First-principles data

crystal & symmetry & system & method & incompressibility [GPa] \\
\hline
Pd$_{4}$In$_{3}$Sn$_{3}$ & P2/c, monoclinic & - & PET-OMat-S (machine-learned potential) & 79 \\
CoPd$_{7}$ & Fm-3m, cubic & fixed CoFe$_{7}$ cell & r2SCAN & 481 \\